r2SCAN+rVV10//rev-vdW-DF2 predicts that Al(C2H5)3I* → Al(C2H5)3* + I* on Al/Cu-terminated η2-CuAl(001) (axes b < c < a) (remark: this method puts whole depositions too far uphill) has a ΔE_rxn (species adsorbed separately) of -0.38 eV. RPBE//r2SCAN+rVV10 gives the etch step (*C)2(*CH)CH + O(g) → (*C)2(*CH)C• + OH(g) (O• taking H) on diamond(100)(2×1) with each dimer atom capped by one H (1.01 nm² cell) (remark: not checked against measurements; other bonds change too) a reaction energy at infinite separation of both reactants and products of -0.18 eV, an energy change from the separated reactants to the products as adsorbed, desorption not included of -1.05 eV and a reaction energy of the product desorption step of 0.88 eV. r2SCAN+rVV10//rev-vdW-DF2 gives the reaction Si3H8* → SiH3SiH2SiH2* + H* on Ru/Si-terminated CsCl-type RuSi(110) with 3.1 PF3 per nm² preadsorbed (0.97 nm² cell) (remark: not checked against measurements; an adsorbate has partly split; it may split as it lands) a ΔE_rxn (species adsorbed separately) of -0.41 eV. RPBE//rev-vdW-DF2 predicts that H loss from cyclo[CCCHCH(O)CHCH]* to the surface, giving cyclo[CCCHCCH(O)CH]* + H*, on Ir(100) (remark: not checked against measurements) has a ΔE_rxn (species adsorbed separately) of 1.04 eV. PBE0-D3(BJ) on r2SCAN+rVV10 geometries gives the reaction Si-H + H2 → Si-H + H2 of one molecule with one Si-H bond in Si52N56H16 model of Si-rich a-SiN:H with 13% hydrogen content (mean over 3 typical bonds) (remark: the same calculation in r2SCAN+rVV10 missed its lab check on reaction energies; the glass is a bond-switching model; an exchange, so it measures only a rearrangement of the glass) an E_products − E_reactants (free molecule and empty glass as reactants, byproduct removed to the gas phase) of 0.00 eV. RPBE//rev-vdW-DF2 predicts that the dissociation of adsorbed CH2C into adsorbed CHC and H on Rh(100) (remark: not checked against measurements) has a ΔE_rxn (species adsorbed separately) of -0.04 eV. optB88-vdW//rev-vdW-DF2 predicts that the reaction Hf(CH3)2* → Hf(CH3)* + CH3* on Hf/N-terminated HfN(100) (remark: this method puts whole depositions too far uphill) has a ΔE_rxn (species adsorbed separately) of 0.82 eV. HSE06-D3(BJ)//r2SCAN+rVV10 predicts that the etch step (*Si)2(*SiI)SiI + Cl(g) → (*Si)2SiICl + *SiI• (Cl• breaking the Si-Si dimer bond) on Si(100)-(2×1), with one I on each dimer atom (1.18 nm² cell) (remark: not checked against measurements; includes the strain of a crowded layer; other bonds change too; the product isn't quite the equation's; without the halogen atom's spin-orbit coupling) has a minimum ΔE_rxn over the sites sampled (separated reactants → product) of -0.61 eV. RPBE//r2SCAN+rVV10 predicts that the etch step (*Ge)2(*GeI)GeI + H(g) → Ge-H-Ge, with the radical bridging the two atoms whose bond has parted (H• breaking the Ge-Ge dimer bond) on I-terminated Ge(100)-(2×1), one I per dimer atom (1.28 nm² cell) (remark: not checked against measurements; its electronic state is in doubt) has a reaction energy relative to the separated reactants of -1.11 eV. rev-vdW-DF2 on r2SCAN+rVV10 geometries predicts that the reaction As-Se + HF → As-F + H-Se of one molecule with one As-Se bond in amorphous-phase As2Se3 (at one 2.43 Å bond picked for a low product, with the attacked As bonded to 3 Se, and the leaving Se to 2 As at an angle of 88° to the bond) (remark: the same calculation in r2SCAN+rVV10 missed its lab check on reaction energies; a learned potential made the glass) has a ΔE_rxn (vs. free molecule + empty glass, negative = favourable) of 0.03 eV. RPBE//rev-vdW-DF2 gives the dissociation of adsorbed CH3CH2CHC into adsorbed CH3CHCHC and H on Pt(111) (remark: not checked against measurements) a ΔE_rxn (species adsorbed separately) of 0.34 eV. HSE06-D3(BJ)//r2SCAN+rVV10 with a ωB97M-V cluster correction gives the reaction Ge2H5* + H* → GeH2* + GeH4(g) (elimination from an adsorbed fragment; the group's GeH3 leaves with the other site's H, and its Ge atom bonds to that site) at two bonded surface atoms (Ge-Ge2H5 and Ge-H) on otherwise hydrogen-covered (110) surface of silicon (1.25 nm² cell) (remark: not checked against measurements) an E(separated products) − E(initial state) of 1.90 eV, a reaction energy with the products still adsorbed of 1.68 eV and an energy cost of releasing the product molecule from the surface into the gas phase of 0.22 eV.